DFT results

We ran r²SCANh on Ca2 P1 Sb3 Si2 in #5 and found that its calculated smallest direct band-gap energy Eg,dir is 1.61 eV, its calculated fundamental gap including spin–orbit effects is 1.12 eV, its mass density is 3.90 g/cm³ and its formation energy with respect to competing phases is 156 meV per atom.
We ran HSE06 on As2 Ba2 Cu1 O8 in #12 and found that its calculated smallest direct band-gap energy Eg,dir is 4.27 eV and its calculated fundamental gap including spin–orbit effects is 4.20 eV.